First-principles data

compound	symmetry	case	method	remark	result
B2AsBi	R3m, no. 160	uniaxial strain ∥ [11-20]: +2%	PBEsol	-	mean atomic volume 17.0 Å³/atom
V2NbIr3	P4/mmm, no. 123	-	rev-vdW-DF2	-	formation enthalpy -0.52 eV atom⁻¹
MnPt2Al	Cmmm, no. 65	biaxial ε_∥ = +1%, (010) plane	PBEsol	not the ground state	D(E) averaged from about 0.2 eV below to about 0.2 eV above E_F 0.440 states/eV per atom; ⟨v_F⟩ 4.582 10⁵ m/s; spin polarization P close to the Fermi level -13.70 %; maximum local spin moment 3.656 Bohr magnetons; orbital contribution to the magnetic moment of the most magnetic element 0.044 Bohr magnetons; strain energy per atom 2.063 meV per atom
ordered Mg0.5Hg0.5Te	Pmn21, no. 31	uniaxial strain ∥ [010]: -1.5%	r2SCAN	-	harmonic mean of the directional hole effective masses 0.412 m₀; strain energy per atom 0.956 meV per atom; longitudinal stress in uniaxial tension (+) or compression (−) -0.589 GPa
ZrAgZn	P-62m, no. 189	-	PBEsol	without LO-TO splitting	highest Γ-point phonon frequency 213 cm^-1
gadolinium iodide	-	two-dimensional structure	HSE06	-	electron affinity (EA) 3.70 eV
MnRu2Ga	R-3m, no. 166	+1.5% (10-10) biaxial strain, out-of-plane dimension fixed	PBEsol	-	net spin moment 0.00 Bohr magnetons per atom
Ta2MoSe4Te2	P-6m2	-	rev-vdW-DF2	-	D(E) averaged from about 0.2 eV below to about 0.2 eV above E_F 0.727 states/eV per atom